A missing gallium atom paired with a tin dopant on a gallium site in gallium(III) nitride (charge 0, spin 1, about Cs symmetry, nucleus: Ga with 4 N at 1.88 to 1.97 Å, 3.86 Å from the atom with the most spin) was studied in HSE (remark: the isotropic part lacks core polarization), where its isotropic hf interaction constant a of ⁶⁹Ga equals -5.30 MHz and its axial hyperfine coupling constant b of ⁶⁹Ga (with A∥ = a + 2b) equals 0.18 MHz.